Calculations on the rubidium lanthanum titanium selenide RbLaTiSe₄ (P2₁/m) with r²SCAN+rVV10 yield a hole effective mass along the b axis of 0.45 mₑ, a hole mass m_h at 21 degrees from [10−1] of 1.7 mₑ and a hole mass m_h at 4 degrees from [101] of 7.8 mₑ.
Calculations on CeYO₂Te (I4mm) with r²SCAN yield an ab-plane hole mass of 17 mₑ and a c-axis hole effective mass of 20 mₑ.
With r²SCAN+rVV10, we obtain for Cs₅CoO₂Te (P4/mmm) an ab-plane hole mass of 13 mₑ.
With r²SCAN, we obtain for Ca3Th2ZrN6 (C2/m) a hole effective mass along the b axis of 1.4 mₑ, an effective hole mass along a direction tilted 18° from the normal to the a–b plane of 2.4 mₑ and a valence-band hole effective mass at an angle of 18° to a of 5.7 mₑ.
Calculations on BaSrYNbO6 (P-1) with r²SCAN yield a hole mass m_h at 8 degrees from [110] of 3.2 mₑ, a hole eff. mass (8° from c) of 4.1 mₑ and a hole mass m_h at 3 degrees from [1−10] of 8.8 mₑ.
With r²SCAN+rVV10, we obtain for Sr₂Ge₂Se₅ (P2₁/c) a valence-band hole effective mass at an angle of 14° to a of 0.76 mₑ, an effective hole mass along a direction tilted 14° from the normal to the a–b plane of 1.6 mₑ and a hole effective mass along the b axis of 4.2 mₑ.
Calculations on the calcium manganese tin bromide CaMnSnBr₆ (P-31c) with r²SCAN+U+rVV10 yield an ab-plane hole mass of 1.6 mₑ and a c-axis hole effective mass of 0.96 mₑ.
Calculations on Ti3GeO8 (C222) with r²SCAN yield a hole effective mass along the b axis of 3.2 mₑ, a c-axis hole effective mass of 3.5 mₑ and a hole effective mass along the a axis of 3.6 mₑ.
With r²SCAN+U, we obtain for the thallium vanadium fluoride Tl₂VF₆ (C2/m) a hole mass m_h at 4 degrees from [10−1] of 4.3 mₑ, a hole eff. mass (22° from c) of 13 mₑ and a hole effective mass along the b axis of 14 mₑ.
Calculations on Li₈Sb₂Se (Immm) with r²SCAN yield a hole effective mass along the a axis of 0.21 mₑ and a hole effective mass along the b axis of 0.80 mₑ.
With r²SCAN+U+rVV10, we obtain for TiBrCl₂ (Amm2) a hole effective mass along the a axis of 0.92 mₑ, a hole effective mass along the b axis of 8.9 mₑ and a c-axis hole effective mass of 26 mₑ.
With r²SCAN+U, we obtain for the bismuth nickel scandium oxide BiNi₂ScO₆ (R3) an ab-plane hole mass of 5.9 mₑ and a c-axis hole effective mass of 4.0 mₑ.
With r²SCAN, we obtain for the strontium lanthanum scandium oxide SrLaScO₄ (I4mm) an ab-plane hole mass of 2.9 mₑ and a c-axis hole effective mass of 1.3 mₑ.
Calculations on the barium yttrium silver selenide Ba₂YAg₅Se₆ (C2/m) with r²SCAN+rVV10 yield a hole effective mass along the b axis of 0.38 mₑ, a hole mass m_h at 24 degrees from [10−1] of 1.0 mₑ and a hole mass m_h at 11 degrees from [101] of 2.0 mₑ.
With r²SCAN+rVV10, we obtain for the thallium neodymium actinium telluride Tl₃NdAc₂Te₆ (C2/m) an effective hole mass along a direction tilted 5° from the normal to the a–b plane of 0.25 mₑ and a m_h* perpendicular to that direction of 0.29 mₑ.
Calculations on the strontium calcium bismuth oxide Sr₂Ca₂Bi₂O (I4/mmm) with r²SCAN+rVV10 yield an ab-plane hole mass of 0.24 mₑ and a c-axis hole effective mass of 2.0 mₑ.